compound & space group & case & method & remark & result \\
\hline
cubic AlAs & F$\bar{4}$3m, No. 216 & under a constant hydrostatic pressure of 4 GPa, in tension along [111], other stresses relaxed, stress and strain counted from the hydrostatic state & r2SCAN & - & effective elastic modulus of the slowest sound wave at tensile strain ε = 17.5% 16.8 GPa \\
6-atom antimony nucleus on the clean MgO(100) surface & - & unreacted with the surface & rev-vdW-DF2 & the same calculation in r2SCAN+rVV10 missed its lab check; the flat form isn't level & heaped or upright form energy, taken relative to the flat-lying form -1.57 eV \\
hydroxylated wurtzite ZnO(10$\bar{1}$0) (OH_t 3.0 nm⁻², OH_br 3.0 nm⁻², H$_{2}$O 3.0 nm⁻²) & - & F atom (in F6Mo; bonded to Mo, and to Zn of the surface; one of 3 alike) of reacted MoF6 (turned into F6MoO (with O from the slab, on Zn)), coverage 0.75 per nm² & PBEsol ΔSCF on r2SCAN+rVV10 geometries & its lab check passed, but had no case like this; other products may be lower & E$_{B}$(F 1s) (adsorbate-free surface E$_{vac}$ = 0, calibrated to one experimental line) 688.88 eV \\
fluorinated monoclinic HfO$_{2}$($\bar{1}$11) surface (18.3 F/nm²) & - & C atom (bonded to 3 H and C; C-C 1.50 Å) of intact adsorbed Si(OEt)4, coverage 0.76 per nm² & r2SCAN on r2SCAN+rVV10 geometries & the surface is metastable, as it has a lower form; a bond of the surface opens & Bader atomic charge q(C) in the electronic ground state 0.07 e; q$_{Bader}$(C) with the core hole (hole charge included) -1.10 e; core-hole-induced increase in the adsorbate's Bader electron count (overestimates CT) 0.05 \\
h-BN & P6$_{3}$/mmc, No. 194 & substitutional magnesium impurity at the boron site, at the measured lattice, charge 0, spin 1/2, about C1 symmetry, nucleus: N with 2 B at 1.42 to 1.43 Å and 1 Mg at 1.99 Å, with the most spin & DD-PBE0 on HSE06 geometries & - & a$_{iso}$(¹⁴N) 50.4 MHz; nitrogen-14 anisotropic hyperfine parameter (A∥ − a)/2 32.2 MHz; e²Qq/h (¹⁴N) 3.44 MHz; Voronoi spin population of the atom 0.622 electrons \\
aqueous Ge(OH)F$_{2}$-SiH$_{3}$ + F⁻ reaction (Ge–Si cleavage, SiGe cluster model) & - & 3 further explicit waters, etchant at 1 mol/L, associative path & DLPNO-CCSD(T)/CBS//B3LYP-D4 plus ωB97M-V/SMD solvation & this method missed its lab check; the change with temperature is unreliable; ωB97M-V's barriers for Ge and SiGe are far above those from measured etch rates & log10 of the Eyring rate constant per bond (s⁻¹) at 80 °C and 1 M etchant -15.1 \\
cubic TaC & Fm$\bar{3}$m, No. 225 & migration of the tin interstitial & r2SCAN & - & Q$_{Bader}$(Sn), lowest-energy state -0.27 e; local magnetic moment on Sn in the most stable configuration 0 μB; ground-state relaxation volume 29.4 Å³; minimum Sn-C distance in the ground state 2.07 angstrom; minimum Sn-Ta distance in the ground state 2.54 angstrom \\
monolayer InSe on a polar monolayer of α-In2Se3-type Al2Te3 & - & 1×1 on 1×1 cells, the polar layer strained to fit, the polar layer's dipole away from InSe, which lies on its sixfold side & rev-vdW-DF2 & not checked against measurements; sensitive to the choice of valence shells & interlayer adhesion energy 17.07 meV/Å²; d$_{int}$ (distance between the layers' facing atomic planes) 3.160 angstrom \\
amorphous InGaZnO$_{4}$ with a surface OH density of 6.9 nm⁻² & - & band of the O-H stretch of OH bonded to Ga (one mode per cell) at the reacting site before the step O-GaMe2* + H2O → O-GaMe(OH)* + CH4 (earlier: GaMe3 binds at O-H and loses Me as CH4), 1.2 nm² cell & rev-vdW-DF2 & not checked against measurements; one small patch, and a learned potential made the glass & IR intensity per cell with the field normal to the surface 3.9 km/mol \\
indium zinc oxide (amorphous, 2 In per 1 Zn) & - & O atom (of a hydroxyl; neighbours In at 2.21 Å (which has 6 O), In at 2.30 Å (5 O), In at 2.37 Å (6 O); H at 0.970 Å; 0.97 Å from the defect) at interstitial H (charge +1; as a hydroxyl; nearest metals In at 2.6 Å, In at 2.6 Å, In at 2.9 Å, In at 3.4 Å and In at 3.5 Å) & r2SCAN with a full core hole & such values missed their lab check; a learned potential made the glass & ΔE$_{onset}$ (O K-edge XAS, relative to the same atom without the defect) 2.15 eV; O K-edge XAS centroid shift vs. the same atom in the defect-free structure 0.88 eV \\
a-In–Ga–Zn–O with cation ratio In:Ga:Zn = 2:1:3 & - & Ga atom (bonded to 4 O; 3.38 Å from the defect) at an O vacancy (charge 0; the missing O was bonded to 1 In, 1 Ga and 1 Zn; nearest metals Ga at 1.7 Å, Zn at 1.7 Å, In at 2.2 Å, In at 3.0 Å and Zn at 3.3 Å) & r2SCAN & such values missed their lab check; a learned potential made the glass & ⁷¹Ga quadrupolar coupling constant C_Q 18.6 MHz; EFG asymmetry parameter η 0.88 \\
OH-terminated α-cristobalite SiO$_{2}$(101) bearing 4.9 single Si–OH groups per square nanometer & - & Cl atom (in C2H5Cl3W; bonded to W; accepting an H bond from O; one of 3 alike) of the adsorbed product of the step O-WCl4* + BEt3 → O-WEtCl3* + BEt2Cl (earlier: WCl5 binds at O-H and loses Cl as HCl), coverage 0.61 per nm² & r2SCAN+rVV10 & the product may have lower forms & d_Cl-W 2.34 angstrom; H···acceptor distance of the hydrogen bond accepted from O 2.09 angstrom; height h above the top non-H atom of the adsorbate-free slab 1.8 angstrom \\
Ge(100)-(2×1) with two Cl atoms per dimer, one at each end & - & O atom (in O4Ru; bonded to Ru, and to 2 Ge of the surface) of reacted RuO4 (inserted into a surface bond), coverage 0.78 per nm² & HSE06 ΔSCF on r2SCAN+rVV10 geometries & its lab check passed, but had no case like this; other products may be lower & E$_{B}$(O 1s) (adsorbate-free surface E$_{vac}$ = 0, calibrated to one experimental line) 537.06 eV \\
bare Al(111) & - & - & r2SCAN+rVV10 & - & work function 4.1 eV \\
clean InP(110) & - & reaction PH2C(CH3)3(g) → PHC(CH3)3* + H* (dissociative adsorption; PHC(CH3)3 goes to the In atom and H to the P atom) at two top atoms that face each other across a trough (bare In and bare P), 1.47 nm² cell & r2SCAN+rVV10 & - & μ$_{z}$(TS) − μ$_{z}$(initial surface) per cell with z pointing out of the surface 0.35 e Å; product-state change in the outward cell dipole, referenced to the surface before the step 0.16 e Å \\
the second transition state in the aqueous cleavage of the Si-Si bond of Si(SiH3)F2-SiH3 (a cluster model of silicon) by OH⁻ & - & 1 further explicit water, etchant at 1 mol/L, associative path; at this point: Si-Si breaks and H transfer & B3LYP-D4/C-PCM & - & Si–Si(leaving group) distance 3.420 angstrom; magnitude of the imaginary vibrational frequency 75 cm^-1 \\
hexagonal NbSi$_{2}$ & P6$_{2}$22, No. 180 & vacancy-mediated migration of cobalt, on Si's site, paired with a vacancy of Si & RPBE on r2SCAN geometries & not checked against measurements & impurity–vacancy binding energy (positive if attractive) 0.26 eV \\
aqueous-phase scission of the Si-C linkage by HF in the Si(OH)$_{3}$-CH$_{3}$ cluster representing a low-κ SiCOH dielectric & - & 6 further explicit waters, etchant at 1 mol/L, associative path & PBE0-D3(BJ)/SMD//B3LYP-D4 & this method missed its lab check; the change with temperature is unreliable & log10 of the Eyring rate constant per bond (s⁻¹) at 80 °C and 1 M etchant -13.6 \\
[VOF$_{2}$(H$_{2}$O)$_{3}$](aq) + e⁻ ⇌ [VF$_{2}$(OH)$_{2}$(H$_{2}$O)$_{2}$]⁻(aq) & - & - & PBE0-D3(BJ)/SMD//B3LYP-D4 with no outer waters and a literature proton hydration energy & the same calculation in ωB97M-V/SMD missed its lab check; the method's mean absolute error on like measurements is 0.38 V & E° vs SHE -0.28 V \\
gaseous PtCp(OH)3 & - & - & ωB97M-V//ωB97X-D3(BJ) & - & GS spin multiplicity 1 \\
SiICH$_{3}$ adsorbate on (021)-oriented C49 TiSi$_{2}$ terminated by its Si plane (lattice constants a < c < b) & - & - & rev-vdW-DF2 & some starts fell apart, so it may be short-lived & net charge of the adsorbed species by Bader analysis -0.01 e; ΔΦ$_{ads}$ at an area of 1.36 nm² per adsorbate -0.22 eV; wavenumber of the stiffest harmonic adsorbate mode 3033 cm^-1 \\
indium gallium oxide (amorphous, 3 In per 1 Ga) & - & In atom (bonded to 6 O; 3.92 Å from the defect) at an O vacancy (charge +2; the missing O was bonded to 4 In; nearest metals In at 2.5 Å, In at 2.6 Å, In at 2.7 Å, In at 2.8 Å and Ga at 2.9 Å) & r2SCAN & not checked against measurements; a learned potential made the glass; without the cell's charged background, about 0.2 eV higher per unit of positive charge; with the core hole its sign may differ & In 1s binding energy shift without final-state effects, relative to the In average in the defect-free film 0.16 eV; ΔE$_{B}$(In 1s, initial state) with respect to the same site in the defect-free cell 0.13 eV \\
parallel CdI$_{2}$-type ZnBr$_{2}$ bilayer, AbC AbC stacking (sites lettered from the bottom, anions in capitals) & - & sites lettered from the bottom, anions in capitals & LDA & not checked against measurements & vacuum-aligned VBM (upper-side vacuum) -6.989 eV; conduction band minimum relative to the top vacuum level -3.706 eV \\
a shorted capacitor of wurtzite Al0.67Sc0.33N (0001) on Pt(111) and under Au(111) & - & 8 cation planes thick, ordered alloy with zigzag chains of the rarer cation, fcc Pt and fcc Au strained to fit the film, abrupt single-domain model, polarized away from the top interface, at the interface that the polarization points away from & r2SCAN+rVV10 & not checked against measurements & 2D density of N(film)···Au(electrode) close contacts 7.2 per nm²; minimum distance between N in the film and Au in the electrode 2.20 angstrom; average N(film)–Au(electrode) contact distance 2.21 angstrom; 2D density of Sc(film)···Au(electrode) close contacts 3.6 per nm²; minimum distance between Sc in the film and Au in the electrode 2.90 angstrom; average Sc(film)–Au(electrode) contact distance 2.90 angstrom \\